Calculated properties

Calculations on C2H5 adsorbed on Rh(111) precovered with 6.0 Cl per nm² (1.01 nm² cell) with rev-vdW-DF2 yield a nearest-neighbour C_ads–Rh_surf distance of 2.12 Å, a longest intra-adsorbate C-H bond length of 1.11 Å and an adsorbate C–C bond length of 1.51 Å.